{"formula": "LaEuI4", "sg": "C2/c", "xc": "r2SCAN+rVV10", "c-axis hole effective mass [m_0]": 0.12, "hole effective mass along a* [m_0]": 16, "hole mass along the b-axis [m_0]": 19}
{"formula": "CoFeCrO4", "sg": "Imma", "xc": "r2SCAN+U", "mh* along a [m_0]": 1.1, "hole mass along the b-axis [m_0]": 6.3, "c-axis hole effective mass [m_0]": 21}
{"formula": "KNa(BH4)2", "sg": "R-3m", "xc": "DFT-r2SCAN", "hole effective mass in the ab plane [m_0]": 4.2, "c-axis hole effective mass [m_0]": 11}
{"formula": "TlCuCdS2", "sg": "P2/c", "xc": "r2SCAN+rVV10", "hole effective mass along a direction 15° from [10−1] [m_0]": 0.72, "hole mass along the b-axis [m_0]": 1.4, "hole effective mass along a direction 16° from [101] [m_0]": 2.6}